Formula  Space group  Theory  Result
MgIn$_2$Te$_4$  R$\bar{3}$m  r²SCAN+rVV10  maximum phonon wavenumber 250 cm-1; highest zone-center longitudinal optical phonon frequency 241 cm-1; mean vibrational frequency 117 cm-1; Debye temperature θ$_D$ from the average phonon frequency 224 K; max. phononic bandgap width 11 cm-1; vibrational zero-point energy 21.7 meV/atom
NaLi$_2$LaP$_2$  P$\bar{3}$m1  r2SCAN  maximum phonon wavenumber 419 cm-1; highest zone-center longitudinal optical phonon frequency 419 cm-1; mean vibrational frequency 230 cm-1; Debye temperature θ$_D$ from the average phonon frequency 441 K; max. phononic bandgap width 36 cm-1; vibrational zero-point energy 42.8 meV/atom
V$_3$AlC$_2$  P6$_3$/mmc  r2SCAN  maximum phonon wavenumber 742 cm-1; mean vibrational frequency 407 cm-1; Debye temperature θ$_D$ from the average phonon frequency 780 K; max. phononic bandgap width 210 cm-1; vibrational zero-point energy 75.6 meV/atom; constant-volume specific heat (Cv, 298 K) 0.531 J/(g K)
Ca$_2$V$_2$O$_7$  P$\bar{1}$  r2SCAN  maximum phonon wavenumber 991 cm-1; highest zone-center longitudinal optical phonon frequency 990 cm-1; mean vibrational frequency 385 cm-1; Debye temperature θ$_D$ from the average phonon frequency 739 K; max. phononic bandgap width 71 cm-1; vibrational zero-point energy 71.7 meV/atom